Simulation summary

## NiSe [P-3m1], sheet, 1 layer
BEEF-vdW results
DOS within ~0.2 eV of E_F: 0.922 states/eV per atom

## La3CrAl3Ge2 [P31m]
PBEsol+DMFT results
largest lasting magnetic moment of any d shell in the paramagnetic regime: 3.258 μ_B
largest equal-time local magnetic moment of any d shell: 3.539 μ_B

## tetragonal Ca1 Ge1 Ni1(100) [P4/nmm], slab thickness = 6.2 Å
HISS results
remark: doubtful: it includes the strain energy of another functional's geometry
surface energy σ: 0.88 J m-2

## Ge1 In1 Te3, P-for-Te substitution in a sheet, 16.7% P doping
r2SCAN results
remark: doubtful
electron work function: 5.51 eV

## monoclinic ordered WS1.5Te0.5 [P2/m], neutral S vacancy (site 2 of 3), 24-atom supercell, elemental reference states
r2SCAN+D3(BJ) results
E_form: 3.90 eV

## orthorhombic Ga2 N8 Si3 Zn3 [Cmm2], neutral N vacancy (next to 1 Ga, 1 Si and 2 Zn), 32 atoms per supercell
r2SCAN results
mean outward NN displacement Δr around the defect: -0.021 angstrom
max. displacement of host atoms: 0.339 angstrom

## In3Ga4AsSb6 [P1], neutral In vacancy (site 3 of 3), 28-atom cell, from the pure elements
TM results
remark: doubtful: it includes the strain energy of another functional's geometry
E_form: 1.98 eV

## Ir [P63/mmc], (0001) surface, 4.4 Å film
r2SCAN results
electron work function: 5.48 eV
expt.: Ir (Fm-3m): work function = 5.67 eV (one particular crystal face)